Calculated properties

Within r2SCAN + SOC, ZnGeN2 in P21/c is found to have a spin splitting of the valence band of 0.00 meV, a linear-in-k valence-band spin-splitting parameter of 0.00 eV Å, a conduction-band spin splitting of 0.00 meV and a CB spin-splitting coefficient α of 0.00 eV Å.

Within DFT (r2SCAN), Fe₈Ni in #139 is found to have an optical reflectivity R at 450 nm of 51 %, an optical reflectivity R at 550 nm of 55 %, an optical reflectivity R at 633 nm of 57 % and an optical reflectivity R at 650 nm of 58 %.

Within DFT (r2SCAN), FeCo4Ir15 in P4/mmm is found to have a Fe 3d orbital occupancy per atom of 6.5, a band center ε_3d − EF of occupied Fe states of -3.65 eV, a Co 3d orbital occupancy per atom of 7.6, a band center ε_3d − EF of occupied Co states of -2.90 eV, an Ir 5d orbital occupancy per atom of 7.9 and a band center ε_5d − EF of occupied Ir states of -3.63 eV.

Within r2SCAN+rVV10, C₁₀H₈CdN₆Se₂ in #14 is found to have a Cd 4d orbital occupancy per atom of 10, a cadmium 4d band centre (filled states only, valence band top at zero) of -7.17 eV, a C 2p orbital occupancy per atom of 2.5, a carbon 2p band centre (filled states only, valence band top at zero) of -5.24 eV, a N 2p orbital occupancy per atom of 3.6 and a nitrogen 2p band centre (filled states only, valence band top at zero) of -4.05 eV.

Within r2SCAN+rVV10, Rb₅CuP₂ in #166 is found to have a mean atoms-in-molecules (AIM) basin volume for Rb of 28.7 Å³, a mean atoms-in-molecules (AIM) basin volume for Cu of 22.5 Å³ and a mean atoms-in-molecules (AIM) basin volume for P of 44.1 Å³.

CsRb₂TcCl₈ in #10 was studied in r2SCAN+rVV10, where its ΔHf equals -1.67 eV/atom.

Within r2SCAN+U, Rb2LiCrO4 in Fddd is found to have an electron mass parallel to the b-axis of 9.9 m_0, a conduction-band effective mass along a of 15 m_0 and a c-axis electron effective mass of 48 m_0.

Within DFT (r2SCAN), NiSc₂N₂ in #139 is found to have a Ni 3d partial density of states at the Fermi level per eV per Ni atom of 0.26, a Sc 3d partial density of states at the Fermi level per eV per Sc atom of 0.099 and a N 2p partial density of states at the Fermi level per eV per N atom of 0.071.